Formula  Space group  Case  Theory  Remark  Result
Li2MnO6Si2  C2/c, monoclinic  -  PBE+U  -  enthalpy of formation -2.81 eV per atom
BiGeSbTe4  -  two-dimensional (2D) nanosheet, +2.4% in-plane biaxial strain  HSE06  -  calculated lowest direct bandgap 0.667 eV
Ba2N2Zn  I4/mmm, tetragonal  biaxial ε∥ = -2%, (100) plane  LDA  -  calculated lowest direct bandgap 0.233 eV
AlNbTe4  I222, orthorhombic  +4.5% [010]/[001] shear strain  rev-vdW-DF2  -  average distance from each atom to its closest neighbor 2.638 angstrom; min. Nb–1NN distance 2.632 angstrom; distance from niobium to the furthest atom in its first coordination sphere 2.637 angstrom
elpasolite Cs2LiLaCl6  Fm-3m  -  PBE0@PBE  doubtful: the result may have an error that comes from the set-up or the analysis  calculated VBM–CBM gap 9.00 eV
Se2V  -  two-dimensional (2D) nanosheet  PBEsol  -  net spin moment 0.10 Bohr magnetons per atom
Cu3Ir3V2  P-4m2, tetragonal  at 10 gigapascals  PBEsol  -  density of electronic states g(E) within roughly 0.2 eV on either side of the Fermi level 0.963 states/eV per atom
SeSnTe  P3m1, trigonal  constrained to the PtSeTe lattice  optB88-vdW  -  calculated VBM–CBM gap 0.00 eV